Mg9CuO10 in No. 12 by r2SCAN meta-GGA → T_CW 7.0 K, slowest magnon speed 0.15 km s⁻¹
Mg3Eu4H14 in No. 189 by r2SCAN+U → T_CW 6.5 K
Zn6La5Ca in No. 65 by r2SCAN meta-GGA → T_CW 34 K
EuSrTe2 in No. 166 by r2SCAN+U → T_CW 6.1 K